Computed values

Within harmonic transition-state theory on optB88-vdW//rev-vdW-DF2, the reaction CH2C(CH)N* + O* → CHC(CH)N* + OH* on Mo(111) (remark: the same calculation in rev-vdW-DF2 missed its lab check on barriers) is found to have a log10 of the forward reaction rate per site in s⁻¹ at unit coverages and 200 °C of -2.6, a log10 of the forward reaction rate per site in s⁻¹ at unit coverages and 300 °C of 0.2, a log10 of the forward reaction rate per site in s⁻¹ at unit coverages and 400 °C of 2.1 and a log10 of the site-normalized backward rate constant in s⁻¹ at unit coverages, 300 °C of 3.6.
Within harmonic transition-state theory on rev-vdW-DF2, the reaction Ru(EtCp)(dmpd)* → Ru(dmpd)* + (EtCp)* on Ru(0001) precovered with 10.1 H per nm² (1.59 nm² cell, dmpd: 2,4-dimethylpentadienyl) (remark: this method missed its lab check on clean surfaces' barriers; the layer rearranges into a higher form than its reference, and a lower one may exist; the search may have missed a lower arrangement of the layer; DFT didn't follow the whole path; the saddle is mainly another motion than the bond's breaking; may be too fast, as any rise to the separated fragments isn't counted) is found to have a log10(k$_{f}$/s⁻¹) at 200 °C of -2.5, a log10(k$_{f}$/s⁻¹) at 300 °C of 0.2 and a log10(k$_{f}$/s⁻¹) at 400 °C of 2.1.